Calculated properties

Task: estimate the BEEF-vdW result for HfSTe in P2/m.
Answer: calculated bandgap energy 0.0 eV

Task: estimate the MS-B86bl result for a Ge-on-Sn substitution (Ge_Sn) in SnPbS2 in R3m (sublattice concentration 1/7) (remark: doubtful: it includes the strain energy of another functional's geometry).
Answer: energy of substitution 0.4 eV

Q: What does r2SCAN+D3(BJ) give for a neutral Zn interstitial in Cd3Zn5S4Se4 in P3m1 (48-atom cell, from the pure elements) (remark: doubtful: it includes the strain energy of another functional's geometry)?
A: The formation energy E_f is 1.9 eV.

Q: What does DFT-PBEsol give for PtPdV6SiGe3 in Pm?
A: The average volume per atom is 14 Å^3/atom.

Q: What does HISS give for a Zn2CaRb2Se4(010) slab in C2/m (slab thickness = 6.2 Å)?
A: The E_vac − E_VBM is 4.3 eV.

Task: estimate the r2SCAN+SOC result for a SnMgP(100) slab in P4/nmm (slab thickness = 4.4 Å).
Answer: workfunction 4.1 eV

Task: estimate the DFT-r2SCAN result for a neutral K-on-Cs antisite defect (K_Cs) in RhK2CsO2 in I4/mmm (30-atom simulation cell, with respect to the elemental phases).
Answer: formation energy E_f 0.1 eV

Task: estimate the DFT-PBEsol result for Ga5RuY in P4/mmm.
Answer: DOS within ~0.4 eV of EF 0.335 states/eV per atom

Task: estimate the DFT-HSE06 result for a Se-on-N substitution (Se_N) (site 3 of 3) in Y2C3N6 in C2/m (sublattice concentration 1/18).
Answer: energy of substitution 3.8 eV

Q: What does HISS give for a neutral vacant Ti site (Va_Ti) in MoTiZr2C4 in C2/m (32-atom supercell)?
A: The DOS within ~0.4 eV of EF is 0.165 states/eV per atom.

Task: estimate the WC result for an AgAuLa2Mg4(110) slab in Amm2 (slab thickness = 9.9 Å).
Answer: DOS within ~0.2 eV of EF 0.793 states/eV per atom

Q: What does DFT-HSE06 give for NiRh3 in I4/mmm?
A: The DOS within ~0.4 eV of EF is 0.683 states/eV per atom, the spin polarization near the Fermi level is -22.61 % and the maximum site-projected spin moment is 1.203 μB.